Calculated properties

## adsorbed CH2NH on Co/Si-terminated CoSi2(110)
RPBE//rev-vdW-DF2 results
remark: the same calculation in rev-vdW-DF2 missed its lab check on binding energies
harmonic Gibbs free energy of adsorption at 10 Pa and 200 °C: -0.01 eV
harmonic Gibbs free energy of adsorption at 10 Pa and 300 °C: 0.25 eV
harmonic Gibbs free energy of adsorption at 10 Pa and 400 °C: 0.51 eV

## ZnInGaO4 (IGZO) (R3m), Ta-on-Zn substitution (Ta_Zn), with the pure elements as reservoirs
HSE06 hybrid DFT results
remark: a hybrid suits this metal reservoir poorly; not checked against measurements
defect formation energy E^f for a mid-gap Fermi level: -5.68 eV
energetically most favorable charge state, Fermi level halfway between VBM and CBM: 3 e
formation energy at the VBM for charge state +3: -10.24 eV

## OCHCHCO* → OCCHCO* + H* on Co(0001)
optB88-vdW//rev-vdW-DF2 results
remark: not checked against measurements
reaction energy with each species adsorbed separately: -0.18 eV

## molybdenum (110) surface, bare before adsorption, with 3.6 × 10¹⁴ Cl atoms/cm² adsorbed, reaction HCl(g) → Cl(surface) + 1/2 H2(g), 0.84 nm² cell
RPBE//r²SCAN+rVV10 results
remark: r2SCAN+rVV10 missed its lab check
mean reaction energy between zero coverage and this coverage: -1.65 eV

## O–La pair (neutral atoms, isolated), lowest electronic state found, relative to the separate atoms
scalar-relativistic LDA results
remark: not checked against measurements
pair potential V(r) at r = 1.2 Å: 10.89 eV
pair potential V(r) at r = 1.3 Å: 1.406 eV
pair potential V(r) at r = 1.4 Å: -4.108 eV
pair potential V(r) at r = 1.5 Å: -7.277 eV

## polar orthorhombic (Pca21) Hf0.5Zr0.5O2 with Gd on 6.25% of the cation sites and Ta on 6.25% of the cation sites, stress-free, one quasi-random Hf14Zr14Gd2Ta2O64 cell, uniform polarization reversal through the tetragonal structure
DFT-LDA results
remark: not checked against measurements; probably an upper bound
energy barrier for polarization reversal: 43.1 meV per formula unit

## the transition state for diffusion of H into the Si-terminated Mo3Si(110) surface, 1.5 H atoms/nm², between its most stable site on the surface and that up to 2.15 Å deep
rev-vdW-DF2 results
H height above the topmost atoms of the clean surface: -0.93 Å
distance between H and the closest Mo atom: 1.79 Å
distance between H and the closest Si atom: 1.99 Å
atoms-in-molecules (AIM) charge of hydrogen: -0.45 e

## parallel bilayer of ZrS2 on GaSe in AbbA AbC stacking, sites lettered from the bottom, anions in capitals, strained to a common lattice
HSE06-D3(BJ) on r²SCAN+rVV10 geometries results
remark: not checked against measurements; sensitive to the layer spacing, which this method didn't relax
total energy with respect to AbbA BcA stacking: 106.96 meV per unit cell

## densified amorphous SiO2, one HCl molecule, at one cell's bottleneck, in a ring of 10 Si and 10 O atoms, centred 2.08 Å from the nearest atom of the undisturbed glass, closest contact H to O 1.97 Å, at the transition state
r²SCAN+rVV10 results
remark: the glass is a bond-switching model; for the intact gas, which may also react with the glass
net charge of the molecule from Bader analysis: 0.01 e
molecular bond distance d_mol: 1.287 Å
greatest distance moved by any atom of the glass: 0.58 Å
glass strain energy: 1.00 eV

## the reaction Ti(Cp)* + H* → Ti* + CpH* on Al-terminated γ-TiAl(110)
optB88-vdW//rev-vdW-DF2 results
remark: the same calculation in rev-vdW-DF2 missed its lab check; only an estimate, as no saddle converged
barrier height from the separately adsorbed reactants: 2.88 eV

## gaseous MoCl4(PMe3), name: tetrachloro(trimethylphosphine)molybdenum
ωB97M-V//ωB97X-D3(BJ) results
energy of the optimised cation relative to the vertically ionised molecule: -0.23 eV
energy of the optimised anion relative to the vertically formed anion: -0.88 eV

## diamond cubic elemental silicon, B–Ga complex (B_Si–Ga_Si), charge -1, spin 1/2, about C3v symmetry, nucleus: Si with 4 Si at 2.36 Å, 6.47 Å from the atom with the most spin, mean of 3 alike
r²SCAN on HSE06 geometries results
remark: probably depends on the cell's size
Voronoi spin population of the atom: 0.011 electrons

## TiSi (titanium monosilicide) (Pnma), freestanding (010) thin film (t = 0.54 nm), 3 atomic layers
PBEsol on rescaled r²SCAN geometries results
remark: this method missed its lab check on elements' work functions
work function Φ: 4.14 eV

## monoclinic HfO2 (P21/c), interstitial C, charge -1, spin 1/2, about C1 symmetry, nucleus: O with 1 C at 1.43 Å and 3 Hf at 2.10 to 2.28 Å, 1.43 Å from the atom with the most spin
HSE06 hybrid DFT results
remark: this charge is never the stable one
isotropic ¹⁷O HFCC: -16.0 MHz
A_dip(¹⁷O) (A∥ = A_iso + 2A_dip): -24.4 MHz
e²qQ/h for ¹⁷O: -4.94 MHz
asymmetry parameter η: 0.15
Voronoi spin population of the atom: 0.138 electrons
integrated s spin density inside the atomic PAW sphere: 0.003 electrons

## Ti-substituted Pca2₁ HfO2, 3.12% of cation sites, stress-free, one quasi-random Hf31TiO64 cell, uniform polarization reversal with the polar and spacer layers swapping roles
DFT (PBEsol) results
remark: not checked against measurements
energy barrier for polarization reversal: 80.4 meV per formula unit
energy difference between the reversed and initial states at fixed dopant positions: 0.0 meV per formula unit
switched charge density along c divided by two (P_s): 54.5 μC cm⁻²

## am-Ga2O3, O atom (bonded to 3 Ga; 3.65 Å from the defect) at interstitial H (charge +1; as a hydroxyl; nearest metals Ga at 2.3 Å, Ga at 2.6 Å, Ga at 2.7 Å, Ga at 2.8 Å and Ga at 2.9 Å)
r2SCAN meta-GGA results
remark: not checked against measurements; a learned potential made the glass; includes a lasting rearrangement of the glass; without the cell's charged background, about 0.2 eV higher per unit of positive charge; with the core hole its sign may differ
O 1s BE shift (initial state only) vs. mean O BE of the defect-free film: 0.09 eV
initial-state O 1s core-level binding energy shift relative to the same atom in the defect-free structure: 0.06 eV

## Rh(C2H4)F5* → RhF5* + C2H4* on Rh(111)
rev-vdW-DF2 results
remark: this method missed its lab check
forward activation barrier from the adsorbed reactant: 1.46 eV

## gas-phase reaction Ga(iPr)3 + NH3 → Ga(iPr)2(NH2) + C3H8
PBE0-D3(BJ) results
remark: not checked against measurements
heat of reaction at 298 K (ΔH, negative if exothermic): -72.4 kJ mol⁻¹
entropy change of the reaction at 298 K and 1 bar: 29 J/(mol K)

## slab model of the orthorhombic Pca21 ZrO2 (100) surface (free-standing, 6 cation layers), polar axis c, 1×2 cell, bare, doped with 1 La for Zr and 1 interstitial H per 51 Å² cell, dopants in the outermost cation layer
one-shot HSE06 on r²SCAN+rVV10 orbitals and geometries results
remark: not checked against measurements; the doped film is only metastable
energy to dissolve hexagonal La2O3 along with H2O in the host and precipitate monoclinic ZrO2: -1.785 eV per La

## the aqueous oxidation of the Ge-Ge bond of GeH(GeH3)2-GeH3 (a cluster model of germanium) by peracetic acid, 3 further explicit waters, etchant at 1 mol/L, one-step oxidation
ωB97M-V/SMD//B3LYP-D4 results
remark: this method missed its lab check; probably too high, as this functional overestimates saddles with a long O-O bond
electronic energy of the transition state relative to the separated reactants (2 Ge-O bonds form, Ge-Ge breaks and O-O breaks): 98.1 kJ/mol

## wurtzite-type AlN with scandium substituted on 25% of the cation sites, stress-free, one quasi-random Al36Sc12N48 cell, single domain
DFT-LDA results
stiffness tensor element c11: 328 GPa
stiffness tensor element c12: 156 GPa
stiffness tensor element c13: 136 GPa
stiffness tensor element c33: 230 GPa
stiffness tensor element c44: 104 GPa

## gaseous RhH2I(CO)3
ωB97X-D3(BJ) results
electric dipole moment: 4.13 D

## reaction Ru(cymene)(chd)(g) + 5 H2(g) → Ru(s) + 8 C2H4(g), chd: 1,3-cyclohexadiene, cymene: p-cymene
r²SCAN+rVV10//rev-vdW-DF2 results
remark: this method missed its lab check, putting depositions too far uphill
ΔE_elec of reaction: 3.06 eV
free energy of reaction, ΔG_r, at 200 °C and a partial pressure of 1 bar for each gas: 0.80 eV
free energy of reaction, ΔG_r, at 300 °C and a partial pressure of 1 bar for each gas: 0.25 eV
free energy of reaction, ΔG_r, at 400 °C and a partial pressure of 1 bar for each gas: -0.28 eV

## vapor-phase elimination of atomic Br from PbBr3 to give PbBr2
B2GP-PLYP-D3(BJ)//ωB97X-D3(BJ) results
remark: not checked against measurements
0 K bond dissociation energy: 0.82 eV